Simulation summary

AcCrPuO6 (P-31c) / r2SCAN+U / Cr–O nearest-neighbor distance 1.98 Å / Pu–O nearest-neighbor distance 2.08 Å / Ac–O nearest-neighbor distance 2.53 Å
Br2Cl4K2Np (C2/m, no. 12) / r2SCAN+rVV10 / Np–Cl nearest-neighbor distance 2.60 Å / Np–Br nearest-neighbor distance 2.76 Å / K–Cl nearest-neighbor distance 3.22 Å
Ag3AuSc4 (P4/mmm, no. 123) / r2SCAN meta-GGA / Sc–Au nearest-neighbor distance 2.93 Å / Sc–Ag nearest-neighbor distance 2.95 Å
RhSn4Y2 (Amm2, no. 38) / r2SCAN meta-GGA / Rh–Sn nearest-neighbor distance 2.53 Å / shortest Sn–Sn distance 2.92 Å / Y–Sn nearest-neighbor distance 3.20 Å
Sc2FeRu3 (R-3m) / r2SCAN meta-GGA / Fe–Ru nearest-neighbor distance 2.52 Å / Sc–Ru nearest-neighbor distance 2.93 Å
Sc2Sn3Y3 (P63/mcm, no. 193) / r2SCAN meta-GGA / Y–Sn nearest-neighbor distance 3.06 Å / Sc–Sn nearest-neighbor distance 3.11 Å
RhIrGa2 (Fm-3m) / r2SCAN meta-GGA / Ir–Ga nearest-neighbor distance 2.61 Å / Rh–Ga nearest-neighbor distance 2.61 Å
Na5O5Pu (C2/m, no. 12) / r2SCAN meta-GGA / Pu–O nearest-neighbor distance 2.10 Å / Na–O nearest-neighbor distance 2.24 Å
Li6O12V5 (P1, no. 1) / r2SCAN+U / V–O nearest-neighbor distance 1.80 Å / Li–O nearest-neighbor distance 1.91 Å
Cl4NpS4 (C2/m, no. 12) / r2SCAN+rVV10 / shortest S–S distance 1.88 Å / Np–Cl nearest-neighbor distance 2.49 Å
Ag3Al6Zn (P-3m1, no. 164) / r2SCAN meta-GGA / Zn–Al nearest-neighbor distance 2.74 Å / Ag–Al nearest-neighbor distance 2.78 Å
BiPd4Sb12 (Im-3, no. 204) / r2SCAN+rVV10 / Pd–Sb nearest-neighbor distance 2.69 Å / Bi–Sb nearest-neighbor distance 3.54 Å
Ag2Cu5 (I4/mmm, no. 139) / r2SCAN meta-GGA / shortest Cu–Cu distance 2.47 Å / Cu–Ag nearest-neighbor distance 2.70 Å
Fe2NV4 (Fd-3m, no. 227) / r2SCAN meta-GGA / V–N nearest-neighbor distance 2.02 Å / V–Fe nearest-neighbor distance 2.35 Å
Ca3P2Zn4 (P-62m, no. 189) / r2SCAN meta-GGA / shortest Zn–Zn distance 2.62 Å / Zn–P nearest-neighbor distance 2.74 Å / Ca–P nearest-neighbor distance 2.93 Å
Cu4Ge2Hf3 (P-62m, no. 189) / r2SCAN meta-GGA / Cu–Ge nearest-neighbor distance 2.47 Å / shortest Cu–Cu distance 2.50 Å / Hf–Cu nearest-neighbor distance 2.60 Å
CuRh2Ti3 (Cmmm, no. 65) / r2SCAN meta-GGA / Ti–Cu nearest-neighbor distance 2.64 Å / Ti–Rh nearest-neighbor distance 2.66 Å
Ga4La2PtRh3 (P-4m2, no. 115) / r2SCAN meta-GGA / Rh–Ga nearest-neighbor distance 2.51 Å / Pt–Ga nearest-neighbor distance 2.52 Å / La–Ga nearest-neighbor distance 3.27 Å
GaInN2Sc4 (P-6m2, no. 187) / r2SCAN meta-GGA / Sc–N nearest-neighbor distance 2.22 Å / Sc–Ga nearest-neighbor distance 2.93 Å / Sc–In nearest-neighbor distance 3.14 Å
NaO11V6 (Cmc21, no. 36) / r2SCAN+U / V–O nearest-neighbor distance 1.73 Å / Na–O nearest-neighbor distance 2.60 Å
AlFeTa4 (P4/mcc, no. 124) / r2SCAN meta-GGA / shortest Al–Al distance 2.51 Å / shortest Fe–Fe distance 2.51 Å / Ta–Fe nearest-neighbor distance 2.59 Å
AcH4Ir (C2/c, no. 15) / r2SCAN meta-GGA / Ir–H nearest-neighbor distance 1.66 Å / Ac–H nearest-neighbor distance 2.65 Å
Ca2Ni3IrSn4 (P-4m2) / r2SCAN meta-GGA / Ni–Sn nearest-neighbor distance 2.50 Å / Ir–Sn nearest-neighbor distance 2.60 Å / Ca–Sn nearest-neighbor distance 3.29 Å
O4SeZn (I-4, no. 82) / r2SCAN meta-GGA / Se–O nearest-neighbor distance 1.65 Å / Zn–O nearest-neighbor distance 1.94 Å
AuPd14Sb (Amm2, no. 38) / r2SCAN meta-GGA / shortest Pd–Pd distance 2.76 Å / Pd–Au nearest-neighbor distance 2.77 Å / Pd–Sb nearest-neighbor distance 2.77 Å
U3Ni3Sn4 (I-43d) / r2SCAN meta-GGA / Ni–Sn nearest-neighbor distance 2.62 Å / U–Ni nearest-neighbor distance 2.89 Å
O22Ti13 (P-1, no. 2) / r2SCAN+U / Ti–O nearest-neighbor distance 1.83 Å
AcCl6NaPb (P42nm, no. 102) / r2SCAN+rVV10 / Na–Cl nearest-neighbor distance 2.79 Å / Pb–Cl nearest-neighbor distance 2.86 Å / Ac–Cl nearest-neighbor distance 2.88 Å
CrCuH12N4O4 (C2/c, no. 15) / r2SCAN+U+rVV10 / N–H nearest-neighbor distance 1.02 Å / Cr–O nearest-neighbor distance 1.64 Å / Cu–N nearest-neighbor distance 2.01 Å
Hf3Mn8Ta (P1, no. 1) / r2SCAN meta-GGA / shortest Mn–Mn distance 2.48 Å / Ta–Mn nearest-neighbor distance 2.86 Å / Hf–Mn nearest-neighbor distance 2.88 Å
Sr3Rh2P (R-3c) / r2SCAN meta-GGA / Rh–P nearest-neighbor distance 2.23 Å / Sr–Rh nearest-neighbor distance 3.16 Å
Al2Ba7O19Sc6 (P63/mmc, no. 194) / r2SCAN meta-GGA / Al–O nearest-neighbor distance 1.73 Å / Sc–O nearest-neighbor distance 2.06 Å / Ba–O nearest-neighbor distance 2.66 Å